Calculated properties

Formula	Symmetry	System	Functional	Remark	Result
CaNi₃Zn₂	P6/mmm, hexagonal	-	DFT-r2SCAN	-	magnetic moment 0.00 μB per atom
RuAl₄	P4̄2₁c, tetragonal	-	DFT-r2SCAN	-	calculated band gap 0.00 eV
CdIn₂SnAs₄	I4̄2m, tetragonal	-	HSEsol	-	calculated band gap 0.32 eV
Li₃NiGa	R3m, rhombohedral	-	DFT-r2SCAN	-	shear modulus 24 GPa; Young's modulus 62 GPa
Pr₃Cu₂Al₃	Cmcm, orthorhombic	-	DFT-r2SCAN	-	density 5.81 g/cm³; energy above competing phases 33 meV/atom; states at Fermi level 0.67 per eV per atom
As₄SeS₂	R3̄m, rhombohedral	-	r2SCAN+D4	-	magnetic moment 0.00 μB per atom
Ti₃Te₂	I4/mmm, tetragonal	-	DFT-r2SCAN	-	volume 22.9 Å³ per atom
Ba₂Ho(BO₃)₂Cl	P2₁/m, monoclinic	-	r2SCAN+rVV10	4f moments left out	magnetic moment 0.00 μB per atom
G-phase Sc₆Ni₁₆Ge₇	-	-	DFT-r2SCAN	-	density 7.40 g/cm³; energy above competing phases -24 meV/atom; cohesive energy 4.94 eV/atom; states at Fermi level 0.66 per eV per atom
Lu₂ScNi₉ (011̄8)	R3m, rhombohedral	-	DFT-r2SCAN	-	surface energy 2.09 J/m²
CuBe2	Fd-3m	-	DFT-r2SCAN	-	magnetic moment 0.00 μB per atom
WRu3	P-6m2	(0001) surface	RPBE	on the second side of (0001), next to Ru	barrier to splitting adsorbed N2 in RPBE 1.80 eV; barrier to splitting gaseous N2 in RPBE 1.48 eV; energy of N2's fragments side by side in RPBE 0.57 eV; transition-state energy for splitting N2 in RPBE 1.481 eV
CuCd₂₄Zn₇O₃₂	Cm, monoclinic	-	DFT-r2SCAN	-	formation energy -1.25 eV per atom
Sb₂Se	P3̄m1, trigonal	-	rev-vdW-DF2, for its lowest face	-	surface energy 0.23 J/m²
Sc₄P₃Te	R3̄m, rhombohedral	-	r2SCAN+rVV10	-	density 4.13 g/cm³; energy above competing phases 17 meV/atom; cohesive energy 5.42 eV/atom; states at Fermi level 0.18 per eV per atom
bcc chromium (110)	-	slab: large	RPBE	-	adsorption energy of N by RPBE -1.57 eV
HgBe₂₆Se₂₇ (331)	F4̄3m, cubic	-	DFT-r2SCAN	may be polar	surface energy 0.71 J/m²
monoclinic cupric oxide	-	-	r2SCAN+U	-	gain of a spin spiral over the lowest collinear order 0.0 meV per magnetic atom; twist of the spin spiral 0 ° per nm; angle from collinear of the spiral's nearest spins that turn 0.00 °
Co2RuSi2	Pmma	-	DFT-r2SCAN	the magnetic order is undecided	magnetic moment 0.36 μB per atom
cesium tetraperoxotungstate	P2₁/c, monoclinic	-	r2SCAN+rVV10	-	holes' least distance to the next band, among the states near their edge 0.00 eV; hole mass in the lightest direction 25.94 mₑ; distance from the holes' edge to the other spin's 0.00 eV; holes' distance to the next band at their edge 0.09 eV
barium hexathiohypodiphosphate	P2₁/c, monoclinic	-	DFT-r2SCAN	-	magnetic moment 0.00 μB per atom
Sc₂In₄O₉	P3̄c1, trigonal	-	DFT-r2SCAN	-	change of the gap with temperature near 300 K at a fixed lattice, with r2SCAN's phonons -0.506 meV/K
Bi₂NiO₆	P4₂/mnm, tetragonal	-	DFT-HSE06	-	calculated least direct gap 0.51 eV
Zr₂Ti₃Ge₄	Pnma, orthorhombic	-	DFT-r2SCAN	-	magnetic moment 0.00 μB per atom
Ti₃CuO	Cmcm, orthorhombic	-	DFT-PBEsol	-	magnetic moment 0.00 μB per atom
Y3Cu4Ge4	Immm	(011) surface	DFT-r2SCAN	-	surface energy 1.36 J/m²
Sr₁₅CaSc₃₂O₆₄	Fmm2, orthorhombic	-	DFT-r2SCAN	-	volume 12.5 Å³ per atom
Ag₄ZrSe₄	I4̄2m, tetragonal	-	DFT-HSE06	-	calculated band gap 1.94 eV
YPaRh₂	P2₁/m, monoclinic	-	DFT-r2SCAN	-	calculated band gap 0.00 eV
HfBr	R-3m	-	DFT-r2SCAN	-	volume 25.1 Å³ per atom
GdNi₇O₁₂	Im3̄, cubic	-	DFT-r2SCAN	-	formation energy -1.39 eV per atom
Mg₂AgAl (331)	Fm3̄m, cubic	-	DFT-r2SCAN	-	work function 3.89 eV